Simulation summary

Task: estimate the HSE result for the point defect V<sub>In</sub> in GaInO<sub>4</sub>Zn [No. 10] (Ga and Zn ordered in rows, charge -1, spin 1, on the In site with 6 O at a mean 2.19 Å, about C2h symmetry, nucleus: O with 1 Zn at 2.02 Å and 2 In at 2.23 Å, with the most spin, mean of 2 alike) (remark: this charge is never the stable one).
Answer: oxygen-17 hyperfine interaction tensor eigenvalue closest to zero 41.0 MHz, oxygen-17 hyperfine interaction tensor eigenvalue with the middle absolute value 41.5 MHz, principal component of A(¹⁷O) with the largest absolute value -158 MHz and core contribution to the ¹⁷O Fermi contact term 57.2 MHz

Q: What does HSE give for the point defect Fe<sub>Si</sub> in low quartz (O<sub>2</sub>Si) (charge -1, spin 5/2, about C2 symmetry, nucleus: O with 1 Si at 1.58 Å and 1 Fe at 1.83 Å, 1.83 Å from the atom with the most spin, mean of 2 alike)?
A: The oxygen-17 hyperfine interaction tensor eigenvalue closest to zero is -11.8 MHz, the oxygen-17 hyperfine interaction tensor eigenvalue with the middle absolute value is -14.0 MHz, the principal component of A(¹⁷O) with the largest absolute value is -18.3 MHz and the core contribution to the ¹⁷O Fermi contact term is 4.09 MHz.

Task: estimate the HSE result for a nearest-neighbor O<sub>i</sub>–O<sub>i</sub> pair in alpha-Al<sub>2</sub>O<sub>3</sub> [No. 167] (charge -1, spin 1/2, about C1 symmetry, nucleus: O with 3 Al at 1.82 to 1.92 Å and 1 O at 1.90 Å, part of the defect, 1.9 Å from the atom with the most spin) (remark: this charge is never the stable one).
Answer: oxygen-17 hyperfine interaction tensor eigenvalue closest to zero 21.7 MHz, oxygen-17 hyperfine interaction tensor eigenvalue with the middle absolute value 22.3 MHz, principal component of A(¹⁷O) with the largest absolute value -213 MHz and core contribution to the ¹⁷O Fermi contact term 66.1 MHz

Task: estimate the HSE result for Cr on Hf's site in monoclinic HfO2 [P21/c] (charge -2, spin 2, about C1 symmetry, nucleus: O with 3 Hf at 2.05 to 2.17 Å, 2.76 Å from the atom with the most spin).
Answer: oxygen-17 hyperfine interaction tensor eigenvalue closest to zero -2.94 MHz, oxygen-17 hyperfine interaction tensor eigenvalue with the middle absolute value -3.07 MHz, principal component of A(¹⁷O) with the largest absolute value -5.78 MHz and core contribution to the ¹⁷O Fermi contact term 0.42 MHz